Crystal	Symmetry	Theory	Bulk modulus B_0 [GPa]	experimental value
Hg₂Ge₂AsP₃	No. 5	r2SCAN	71	-
C15 UMn₂	-	r2SCAN	68	-
Cu(CO)(BF4)	R3m	r2SCAN	8	-
half-Heusler FeZrTe	-	r2SCAN+rVV10	152	-
Rh₃IrP₄Te₄	No. 146	r2SCAN	147	-
SrCaTa₄Si₈O₂₈	No. 1	r2SCAN	87	-
AgCuHgSiTe4	I-4	r2SCAN	49	-
B₂AsP	No. 122	r2SCAN	155	-
zirconium diiodide	No. 194	r2SCAN+rVV10	30	-
Ca₄CrTiV₂O₁₂	No. 2	r2SCAN+U	190	-
NF₃·3HF	No. 1	r2SCAN+rVV10	11	-
Sc₂GaN	No. 194	PBEsol	117	-
ZrTa2N	P4/nmm	r2SCAN	216	-
Ca₂Bi₂Te₅	No. 164	r2SCAN+rVV10	32	-
dicopper oxide	No. 64	r2SCAN+U	93	Cu2O (Pn-3m): bulk modulus 111.96 GPa (298 K, adiabatic)
HgTe₅	No. 154	r2SCAN+rVV10	23	-